DFT results

- hydroxylated α-cristobalite SiO<sub>2</sub>(101) (single silanols, 4.9 OH/nm²), band of the C-C stretch of CH bonded to two C and Hf (the lower in wavenumber of 2 such; one mode per cell) at the reacting site after the step O-Hf(C5H5)(NMe2)(OH)* + H2O → O-Hf(C5H5)(OH)2* + HNMe2 (earlier: HfCp(NMe2)3 binds at O-H and loses NMe2 as HNMe2, then H2O replaces the grafted group's NMe2 with OH, releasing HNMe2), 1.6 nm² cell: r²SCAN+rVV10 (remark: the product may have lower forms) average length of the stretching bonds 1.417 Å, Cartesian harmonic force constant k coupling the two atoms along their bond 28.8 eV/Å²